{"compound": "Ag4 K1 Rb3 Se4", "space_group": "I4mm", "system": "+5.4% [001]/[110] shear strain", "method": "HSE06", "mean NN distance [angstrom]": 2.999, "min. K–1NN distance [angstrom]": 3.360, "longest K–neighbour distance in the first coordination sphere [angstrom]": 3.481}
{"compound": "Ga2Al2N3As", "space_group": "Cmm2", "system": "on the lattice of Ga2Al2N3P", "method": "r2SCAN", "mean NN distance [angstrom]": 1.990, "⟨d⟩ from the As site to its 4 NNs [angstrom]": 2.243}
{"compound": "Fe1 Nb1 Ni1 Si2", "space_group": "I-4m2", "system": "cell parameters taken from ZrFeNiSi2", "method": "r2SCAN", "mean NN distance [angstrom]": 2.376, "⟨d⟩ from the Nb site to its 16 NNs [angstrom]": 2.970}
{"compound": "ordered Sr0.5Ca0.5O2", "space_group": "C2", "system": "+3% biaxial strain in (001), no Poisson relaxation", "method": "r2SCAN", "mean NN distance [angstrom]": 1.838, "min. Sr–1NN distance [angstrom]": 2.564, "longest Sr–neighbour distance in the first coordination sphere [angstrom]": 2.592}
{"compound": "Ag2 Rh5", "space_group": "I4/mmm", "system": "under uniaxial strain of +3% in the [001] direction, other dimensions fixed", "method": "r2SCAN", "mean NN distance [angstrom]": 2.684, "min. Ag–1NN distance [angstrom]": 2.720, "longest Ag–neighbour distance in the first coordination sphere [angstrom]": 3.036}
{"compound": "ZnCdAs2O7", "space_group": "Cc", "method": "r2SCAN", "remark": "doubtful: two programs disagree under PBEsol", "mean NN distance [angstrom]": 1.757}
{"compound": "InGaSe2I2", "space_group": "Cm", "system": "+1.5% biaxial strain in the (010) plane, other dimensions held", "method": "r2SCAN+D3(BJ)", "mean NN distance [angstrom]": 2.547, "min. In–1NN distance [angstrom]": 2.623, "longest In–neighbour distance in the first coordination sphere [angstrom]": 2.690}
{"compound": "dititanium nitride", "space_group": "Pnnm", "system": "cell parameters taken from Zr2N", "method": "PBEsol", "mean NN distance [angstrom]": 2.185, "⟨d⟩ from the Ti site to its 3 NNs [angstrom]": 2.239}
{"compound": "Ba1 Cu1 Sn1 Zn1", "space_group": "R3m", "system": "cell parameters taken from BaCuZnAl", "method": "r2SCAN", "mean NN distance [angstrom]": 2.728, "⟨d⟩ from the Sn site to its 6 NNs [angstrom]": 2.632}
{"compound": "Si7C", "space_group": "Amm2", "system": "+2.25% shear strain between [100] and [001]", "method": "r2SCAN", "mean NN distance [angstrom]": 2.139, "min. C–1NN distance [angstrom]": 1.994, "longest C–neighbour distance in the first coordination sphere [angstrom]": 2.169}
{"compound": "ordered ReS0.75Se1.25", "space_group": "P3m1", "method": "r2SCAN+D3(BJ)", "mean NN distance [angstrom]": 2.444, "⟨d⟩ from the Re site to its 6 NNs [angstrom]": 2.463}
{"compound": "Cd2 Se1 Sn2 Te3", "space_group": "R3m", "system": "cell parameters taken from Pb2Sn2SeTe3", "method": "PBEsol", "mean NN distance [angstrom]": 2.992, "⟨d⟩ from the Cd site to its 6 NNs [angstrom]": 3.099}
{"compound": "rutile tin(IV) oxide", "space_group": "P4_2/mnm", "system": "+3.6% biaxial strain in (110), no Poisson relaxation", "method": "r2SCAN", "mean NN distance [angstrom]": 2.098, "min. Sn–1NN distance [angstrom]": 2.074, "longest Sn–neighbour distance in the first coordination sphere [angstrom]": 2.145}
{"compound": "Ag1 Al1 S4 Zn2", "space_group": "I-42m", "system": "cell parameters taken from NaZn2AlS4", "method": "r2SCAN", "mean NN distance [angstrom]": 2.337, "⟨d⟩ from the Ag site to its 4 NNs [angstrom]": 2.570}
{"compound": "Al1 N2 Y1", "space_group": "P2/m", "system": "cell parameters taken from ScAlN2", "method": "PBEsol", "mean NN distance [angstrom]": 2.071, "⟨d⟩ from the Y site to its 6 NNs [angstrom]": 2.224}
{"compound": "cubic cadmium(II) telluride", "system": "+3.38% [001]/[110] shear strain", "method": "r2SCAN", "mean NN distance [angstrom]": 2.831, "min. Cd–1NN distance [angstrom]": 2.831, "longest Cd–neighbour distance in the first coordination sphere [angstrom]": 2.850}
{"compound": "Cu5Ge", "space_group": "R32", "system": "+2.4% biaxial strain in the (0001) plane, other dimensions held", "method": "r2SCAN", "mean NN distance [angstrom]": 2.584, "min. Ge–1NN distance [angstrom]": 2.590, "longest Ge–neighbour distance in the first coordination sphere [angstrom]": 2.634}
{"compound": "ZrGeO4", "space_group": "Cmmm", "system": "-2.25% biaxial strain in the (010) plane, other dimensions held", "method": "r2SCAN", "mean NN distance [angstrom]": 1.898, "min. O–1NN distance [angstrom]": 1.829, "longest O–neighbour distance in the first coordination sphere [angstrom]": 2.113}
{"compound": "Al2 B2 Ga1 N5", "space_group": "Cm", "system": "+5.4% [001]/[010] shear strain", "method": "HSE06", "mean NN distance [angstrom]": 1.661, "min. B–1NN distance [angstrom]": 1.559, "longest B–neighbour distance in the first coordination sphere [angstrom]": 1.800}
{"compound": "Au1 B1", "space_group": "P-3m1", "system": "cell parameters taken from PtB", "method": "r2SCAN", "mean NN distance [angstrom]": 1.976, "⟨d⟩ from the Au site to its 4 NNs [angstrom]": 2.283}
{"compound": "CaZnOS", "space_group": "P63mc", "system": "+1.5% uniaxial strain along [11-20], other dimensions held", "method": "r2SCAN", "mean NN distance [angstrom]": 2.111, "min. O–1NN distance [angstrom]": 1.901, "longest O–neighbour distance in the first coordination sphere [angstrom]": 1.901}
{"compound": "C1 N3 Nb2 V2", "space_group": "P4mm", "system": "cell parameters taken from Ti2Nb2CN3", "method": "r2SCAN", "mean NN distance [angstrom]": 2.089, "⟨d⟩ from the V site to its 6 NNs [angstrom]": 2.155}
{"compound": "Ag1 F5 Ga1 Rb1", "space_group": "Pmmm", "system": "cell parameters taken from RbKGaF5", "method": "r2SCAN", "mean NN distance [angstrom]": 2.138, "⟨d⟩ from the Ag site to its 10 NNs [angstrom]": 2.851}
{"compound": "Ge2 Hg1 Pd1 Y1", "space_group": "I-4m2", "system": "cell parameters taken from YPdZnGe2", "method": "r2SCAN", "mean NN distance [angstrom]": 2.569, "⟨d⟩ from the Hg site to its 4 NNs [angstrom]": 2.552}